formula; space group; case; theory; remark; result; measured
BaCu₂AsP; I4mm; on the lattice of BaRh2AsP; r²SCAN; -; "phonon-induced electrical resistivity parallel to the basal plane at 300 K 24.31 μΩ·cm; e-ph resistivity at 300 K (I ∥ c) 51.69 μΩ·cm; λ_ep 0.469; conduction-electron mean free path at 300 K 5.497 nm"; -
Y6AlSn; P4/mmm; -; r²SCAN; -; "phonon-induced electrical resistivity parallel to the basal plane at 300 K 109.0 μΩ·cm; e-ph resistivity at 300 K (I ∥ c) 103.5 μΩ·cm; λ_ep 1.293; conduction-electron mean free path at 300 K 1.569 nm"; -
Cu2Ni3Sn2; R-3m; on the lattice of Au2Ni3Sn2; r²SCAN; -; "phonon-induced electrical resistivity parallel to the basal plane at 300 K 16.55 μΩ·cm; e-ph resistivity at 300 K (I ∥ c) 38.83 μΩ·cm; λ_ep 0.485; conduction-electron mean free path at 300 K 5.754 nm"; -
Ag₃Cu; P4/mmm; -; GGA-PBEsol; -; "phonon-induced electrical resistivity parallel to the basal plane at 300 K 2.177 μΩ·cm; e-ph resistivity at 300 K (I ∥ c) 2.253 μΩ·cm; λ_ep 0.144; conduction-electron mean free path at 300 K 40.08 nm"; -
AlB2-type TiB2; P6/mmm; -; GGA-PBEsol; doubtful: two programs disagree under PBEsol; "phonon-induced electrical resistivity parallel to the basal plane at 300 K 5.951 μΩ·cm; e-ph resistivity at 300 K (I ∥ c) 7.495 μΩ·cm"; resistivity 6.7 μΩ cm (single crystal, 298 K, 16.5 and 90 deg orientation to growth axis), resistivity 6.5 μΩ cm (single crystal, along c, 293 K)
Sc2CuAl3; R-3m; -; r²SCAN; -; "phonon-induced electrical resistivity parallel to the basal plane at 300 K 17.22 μΩ·cm; e-ph resistivity at 300 K (I ∥ c) 13.40 μΩ·cm; λ_ep 0.300; conduction-electron mean free path at 300 K 7.381 nm"; -
Ta₂Nb₃TiC₆; P3m1; -; r²SCAN; -; "phonon-induced electrical resistivity parallel to the basal plane at 300 K 25.48 μΩ·cm; e-ph resistivity at 300 K (I ∥ c) 26.27 μΩ·cm; λ_ep 0.858; conduction-electron mean free path at 300 K 3.515 nm"; -
alpha-Ti; P63/mmc; -; GGA-PBEsol; -; "phonon-induced electrical resistivity parallel to the basal plane at 300 K 52.15 μΩ·cm; e-ph resistivity at 300 K (I ∥ c) 49.93 μΩ·cm; λ_ep 0.637; conduction-electron mean free path at 300 K 2.534 nm"; resistivity 45.35 μΩ cm (α, hexagonal close-packed, single crystal, in the basal plane, 298 K), resistivity 48 μΩ cm (hexagonal, single crystal, along c, 298 K), electron–phonon coupling constant 0.38 (empirical, from tunnelling, Tc and specific heat)
TiNi₂Al; P4/mmm; -; GGA-PBEsol; -; "phonon-induced electrical resistivity parallel to the basal plane at 300 K 65.85 μΩ·cm; e-ph resistivity at 300 K (I ∥ c) 47.85 μΩ·cm; λ_ep 1.192; conduction-electron mean free path at 300 K 2.549 nm"; -
Ti2Au2C; R-3m; -; r²SCAN; -; "phonon-induced electrical resistivity parallel to the basal plane at 300 K 61.63 μΩ·cm; e-ph resistivity at 300 K (I ∥ c) 44.37 μΩ·cm; λ_ep 0.268; conduction-electron mean free path at 300 K 6.064 nm"; -
WMo3; P4/nmm; -; GGA-PBEsol; -; "phonon-induced electrical resistivity parallel to the basal plane at 300 K 5.791 μΩ·cm; e-ph resistivity at 300 K (I ∥ c) 6.932 μΩ·cm; λ_ep 0.376; conduction-electron mean free path at 300 K 12.83 nm"; -
HfIr₂Zn; P4/mmm; -; r²SCAN; -; "phonon-induced electrical resistivity parallel to the basal plane at 300 K 12.49 μΩ·cm; e-ph resistivity at 300 K (I ∥ c) 7.876 μΩ·cm; λ_ep 0.120; conduction-electron mean free path at 300 K 26.92 nm"; -